Simulation summary

[rev-vdW-DF2//r²SCAN+rVV10] bare Ru(0001) surface, reaction HfCl4 → HfCl3* + Cl* at a full inhibitor layer of butyltrihydroxysilane (bound by Si(nBu)(OH)3 → SiC4H11O3* + ½ H2; 5.1 per nm²), less one molecule per cell,, cell footprint 1.57 nm² (remark: not checked against measurements; the reference layer relaxed to a lower form; the top may be a constrained point on the way into the layer): saddle-point energy relative to the isolated reactants = 0.59 eV, TS energy on the inhibited surface relative to that on the uninhibited surface, each at its best site = 2.91 eV
[optB88-vdW//r²SCAN+rVV10] bare TiN(100), reaction Mo(CO)6 → Mo(CO)5* + CO* at a full inhibitor layer of octylphosphonic acid (bound by OctPO3H2 → PC8H18O3* + ½ H2; 5.0 per nm²), 1.78 nm² cell (remark: not checked against measurements; a surface atom is drawn up, over an unknown barrier; from a constrained structure, not a true saddle): saddle-point energy relative to the isolated reactants = 5.32 eV, activation barrier from the adsorbed state = 5.89 eV, TS energy on the inhibited surface relative to that on the uninhibited surface, each at its best site = 6.14 eV
[optB88-vdW//r²SCAN+rVV10] bare W(110) surface, reaction [C4H9S]* + HfCp(NMe2)3 → NMe2* + [C4H9S]Hf(C5H5)(NMe2)2 (HfCp(NMe2)3 = (cyclopentadienyl)tris(dimethylamido)hafnium) at a full inhibitor layer of butanethiol (bound by BuSH → C4H9S* + ½ H2; 6.1 per nm²), less one molecule per cell,, cell footprint 1.48 nm² (remark: not checked against measurements; from a constrained structure, not a true saddle; the reference layer relaxed to a lower form): saddle-point energy relative to the isolated reactants = 7.39 eV, activation barrier from the adsorbed state = 8.22 eV
[rev-vdW-DF2//r²SCAN+rVV10] amorphous HfO2 with 6.7 OH per nm², reaction Hf(NEtMe)4 → HfC12H32N4(H)* (in which the surface's O-H bond parts, with what it took from the surface in brackets; Hf(NEtMe)4 = tetrakis(ethylmethylamido)hafnium), 1.19 nm² cell (remark: r2SCAN+rVV10 missed its lab check on barriers; one patch of a glass that a learned potential made): saddle-point energy relative to the isolated reactants = -1.23 eV
[r²SCAN+rVV10] bare Cu(111), reaction [C4H9S]* + RuCpEt(CO)2 → Et* + [C4H9S]Ru(C5H5)(CO)2 (RuCpEt(CO)2 = dicarbonyl(cyclopentadienyl)(ethyl)ruthenium) at a full inhibitor layer of butanethiol (bound by BuSH → C4H9S* + ½ H2; 6.1 per nm²), 1.48 nm² cell (remark: not checked against measurements; a surface atom is drawn up, over an unknown barrier; an inhibitor lifts off the surface, over an unknown barrier; from a constrained structure, not a true saddle): saddle-point energy relative to the isolated reactants = 4.98 eV, activation barrier from the adsorbed state = 5.37 eV
[HSE06-D3(BJ)//r²SCAN+rVV10] a-SiO₂ slab with 4.1 surface OH per nm², reaction [C8H17O3P]H* + Hf(NMe2)4 → [C8H17O3P]Hf(NMe2)3* + HNMe2 (Hf(NMe2)4 = tetrakis(dimethylamido)hafnium) at a full inhibitor layer of octylphosphonic acid (bound by OctPO3H2 + OH* → PC8H18O3* + H2O; 4.1 per nm²), cell footprint 1.45 nm² (remark: not checked against measurements; one patch of a glass that a learned potential made; the slab has a lower form): saddle-point energy relative to the isolated reactants = 1.40 eV, activation barrier from the adsorbed state = 2.14 eV